Simulation summary

LiCaPb (space group P-6m2, no. 187), relaxed using the r2SCAN functional by r2SCAN + spin-orbit coupling + Boltzmann transport with a constant mean free path (remark: the same calculation in r2SCAN missed its lab check) → n_H(295 K) from the magnitude of the mean Hall coefficient 0.514 ×10²² cm⁻³, 295 K Hall mobility per nm of MFP 2.89 cm²/Vs
Ni2SbTe2 (space group P63/mmc, no. 194), relaxed using the r2SCAN functional by r2SCAN + Boltzmann transport with a constant mean free path (remark: this method missed its lab check; without dispersion, so weakly bound layers or chains may lie too far apart; the bands' parts of the mean Hall coefficient nearly cancel, so unequal scattering could change even its sign; so anisotropic that a polycrystal's value can lie far from the mean) → n_H(295 K) from the magnitude of the mean Hall coefficient 3.97 ×10²² cm⁻³, 295 K Hall mobility per nm of MFP 0.751 cm²/Vs
La3Se4 (space group I-43d), r2SCAN structure by LAK + Boltzmann transport with a constant mean free path (remark: the same calculation in r2SCAN missed its lab check; without dispersion, so weakly bound layers or chains may lie too far apart) → n_H(295 K) from the magnitude of the mean Hall coefficient 0.626 ×10²² cm⁻³, 295 K Hall mobility per nm of MFP 3.86 cm²/Vs
La2Ir3Ge5 (space group Ibam, no. 72), r²SCAN geometry, c < a < b setting by HSE06 + Boltzmann transport with a constant mean free path (remark: the same calculation in r2SCAN missed its lab check) → n_H(295 K) from the magnitude of the mean Hall coefficient 3.25 ×10²² cm⁻³, 295 K Hall mobility per nm of MFP 0.574 cm²/Vs
Zr5CuBi3 (space group P63/mcm), r2SCAN structure by r2SCAN + Boltzmann transport with a constant mean free path (remark: this method missed its lab check; the bands' parts of the mean Hall coefficient nearly cancel, so unequal scattering could change even its sign; so anisotropic that a polycrystal's value can lie far from the mean) → n_H(295 K) from the magnitude of the mean Hall coefficient 5.75 ×10²² cm⁻³, 295 K Hall mobility per nm of MFP 0.447 cm²/Vs
CaSn (space group Cmcm, no. 63), r²SCAN geometry, c < a < b setting by HSE06 + Boltzmann transport with a constant mean free path (remark: the same calculation in r2SCAN missed its lab check) → n_H(295 K) from the magnitude of the mean Hall coefficient 0.829 ×10²² cm⁻³, 295 K Hall mobility per nm of MFP 2.30 cm²/Vs
SrNi2Ge2 (space group I4/mmm, no. 139), relaxed using the r2SCAN functional by r2SCAN + Boltzmann transport with a constant mean free path (remark: this method missed its lab check; the bands' parts of the mean Hall coefficient nearly cancel, so unequal scattering could change even its sign) → n_H(295 K) from the magnitude of the mean Hall coefficient 26.4 ×10²² cm⁻³, 295 K Hall mobility per nm of MFP 0.225 cm²/Vs
YPd2Si (space group Pnma, no. 62), DFT structure at the r2SCAN level, a axis longest and c shortest by HSE06 + Boltzmann transport with a constant mean free path (remark: the same calculation in r2SCAN missed its lab check; so anisotropic that a polycrystal's value can lie far from the mean) → n_H(295 K) from the magnitude of the mean Hall coefficient 2.06 ×10²² cm⁻³, 295 K Hall mobility per nm of MFP 0.973 cm²/Vs
PdAl2 (space group Fm-3m, no. 225), relaxed using the r2SCAN functional by r2SCAN + Boltzmann transport with a constant mean free path (remark: this method missed its lab check) → n_H(295 K) from the magnitude of the mean Hall coefficient 11.7 ×10²² cm⁻³, 295 K Hall mobility per nm of MFP 0.680 cm²/Vs
MnP-type ZrTe (space group Pnma), r2SCAN structure, axes b < c < a by HSE06 + Boltzmann transport with a constant mean free path (remark: the same calculation in r2SCAN missed its lab check) → n_H(295 K) from the magnitude of the mean Hall coefficient 0.476 ×10²² cm⁻³, 295 K Hall mobility per nm of MFP 2.86 cm²/Vs
ScPd (space group Pm-3m), r2SCAN structure by HSE06 + Boltzmann transport with a constant mean free path (remark: the same calculation in r2SCAN missed its lab check) → n_H(295 K) from the magnitude of the mean Hall coefficient 15.5 ×10²² cm⁻³, 295 K Hall mobility per nm of MFP 0.515 cm²/Vs
LuB4 (space group P4/mbm), r2SCAN structure by r2SCAN + spin-orbit coupling + Boltzmann transport with a constant mean free path (remark: the same calculation in r2SCAN missed its lab check; so anisotropic that a polycrystal's value can lie far from the mean) → n_H(295 K) from the magnitude of the mean Hall coefficient 1.26 ×10²² cm⁻³, 295 K Hall mobility per nm of MFP 1.71 cm²/Vs
ScNiSn (space group P-62m, no. 189), relaxed using the r2SCAN functional by r2SCAN + spin-orbit coupling + Boltzmann transport with a constant mean free path (remark: the same calculation in r2SCAN missed its lab check; so anisotropic that a polycrystal's value can lie far from the mean) → n_H(295 K) from the magnitude of the mean Hall coefficient 0.366 ×10²² cm⁻³
spinel CuCo2S4, relaxed using the r2SCAN functional by PBEsol + Boltzmann transport with a constant mean free path (remark: the same calculation in r2SCAN missed its lab check) → n_H(295 K) from the magnitude of the mean Hall coefficient 3.23 ×10²² cm⁻³, 295 K Hall mobility per nm of MFP 0.922 cm²/Vs
C15 LaNi2 (space group Fd-3m, no. 227), relaxed using the r2SCAN functional by PBEsol + Boltzmann transport with a constant mean free path (remark: the same calculation in r2SCAN missed its lab check) → n_H(295 K) from the magnitude of the mean Hall coefficient 2.11 ×10²² cm⁻³, 295 K Hall mobility per nm of MFP 1.86 cm²/Vs
Y4PdGa12 (space group Im-3m, no. 229), relaxed using the r2SCAN functional by HSE06 + Boltzmann transport with a constant mean free path (remark: the same calculation in r2SCAN missed its lab check) → n_H(295 K) from the magnitude of the mean Hall coefficient 0.853 ×10²² cm⁻³, 295 K Hall mobility per nm of MFP 2.73 cm²/Vs
RbCu4S3 (space group P4/mmm, no. 123), relaxed using the r2SCAN functional by PBEsol + Boltzmann transport with a constant mean free path (remark: the same calculation in r2SCAN missed its lab check; so anisotropic that a polycrystal's value can lie far from the mean) → n_H(295 K) from the magnitude of the mean Hall coefficient 0.612 ×10²² cm⁻³, 295 K Hall mobility per nm of MFP 3.40 cm²/Vs
Cu3Al (space group Pmmn), r2SCAN structure, axes a < c < b by LAK + Boltzmann transport with a constant mean free path (remark: the same calculation in r2SCAN missed its lab check) → n_H(295 K) from the magnitude of the mean Hall coefficient 12.1 ×10²² cm⁻³, 295 K Hall mobility per nm of MFP 0.662 cm²/Vs
Ba2Cu3P4 (space group Ibam, no. 72), r²SCAN geometry, c < a < b setting by LAK + Boltzmann transport with a constant mean free path (remark: the same calculation in r2SCAN missed its lab check) → n_H(295 K) from the magnitude of the mean Hall coefficient 0.621 ×10²² cm⁻³, 295 K Hall mobility per nm of MFP 3.36 cm²/Vs
LaZn2Al2 (space group I4/mmm, no. 139), relaxed using the r2SCAN functional by HSE06 + Boltzmann transport with a constant mean free path (remark: the same calculation in r2SCAN missed its lab check) → n_H(295 K) from the magnitude of the mean Hall coefficient 1.02 ×10²² cm⁻³, 295 K Hall mobility per nm of MFP 3.48 cm²/Vs
Lu2Ni12P7 (space group P-6, no. 174), relaxed using the r2SCAN functional by r2SCAN + Boltzmann transport with a constant mean free path (remark: this method missed its lab check; the bands' parts of the mean Hall coefficient nearly cancel, so unequal scattering could change even its sign; so anisotropic that a polycrystal's value can lie far from the mean) → n_H(295 K) from the magnitude of the mean Hall coefficient 2.05 ×10²² cm⁻³, 295 K Hall mobility per nm of MFP 1.08 cm²/Vs
NiAs-type PdSb, relaxed using the r2SCAN functional by r2SCAN + spin-orbit coupling + Boltzmann transport with a constant mean free path (remark: the same calculation in r2SCAN missed its lab check) → n_H(295 K) from the magnitude of the mean Hall coefficient 6.95 ×10²² cm⁻³, 295 K Hall mobility per nm of MFP 0.851 cm²/Vs
BaCu4As2 (space group R-3m, no. 166), relaxed using the r2SCAN functional by LAK + Boltzmann transport with a constant mean free path (remark: the same calculation in r2SCAN missed its lab check) → n_H(295 K) from the magnitude of the mean Hall coefficient 1.02 ×10²² cm⁻³, 295 K Hall mobility per nm of MFP 1.75 cm²/Vs
La3HfSb5 (space group P63/mcm), r2SCAN structure by LAK + Boltzmann transport with a constant mean free path (remark: the same calculation in r2SCAN missed its lab check; without dispersion, so weakly bound layers or chains may lie too far apart; may not be converged; so anisotropic that a polycrystal's value can lie far from the mean) → n_H(295 K) from the magnitude of the mean Hall coefficient 0.736 ×10²² cm⁻³, 295 K Hall mobility per nm of MFP 2.15 cm²/Vs